Ca2Au3Sn2 (C2/m); HSE12; density of states within about 0.4 eV of the Fermi level 0.249 states/eV per atom